CuInP2S6-type monolayer of CuInP2Se6 at the transition state of uniform polarization reversal, the polar form is taken with its dipole pointing up, doped by two symmetric gates, carriers at 300 K, atoms held fixed / DFT-PBEsol (remark: not checked against measurements) / electronic free energy relative to its polar form with 10×10¹³ holes per cm²: -93.85 meV per 10-atom cell / electronic free energy relative to its polar form with 3×10¹³ holes per cm²: 14.25 meV per 10-atom cell / electronic free energy relative to its polar form with 1×10¹³ holes per cm²: 46.89 meV per 10-atom cell / electronic free energy relative to its polar form with no carriers: 63.37 meV per 10-atom cell / electronic free energy relative to its polar form with 1×10¹³ electrons per cm²: 62.35 meV per 10-atom cell / electronic free energy relative to its polar form with 3×10¹³ electrons per cm²: 57.49 meV per 10-atom cell